r2SCAN gives Hf₄TeSe₃ (space group C2) ((010) biaxial strain, ε = -1.6%) a V/N of 20.0 Å³ per atom.
revTPSS gives MgSc₂Fe (space group P4/mmm) ((001) biaxial strain, ε = +1%) a V/N of 19.1 Å³ per atom.
PET-OMat-S (machine-learned potential) predicts that BaCa2Cu2Ga2 (space group R-3m) has a bulk modulus of 33 GPa.
SCAN gives VMo₂Si₃C₆ (space group P3m1) (+3% strain applied along the [11̄00] axis) a near-Fermi-level density of states (DOS, window half-width ≈ 0.4 eV) of 0.293 states/eV per atom.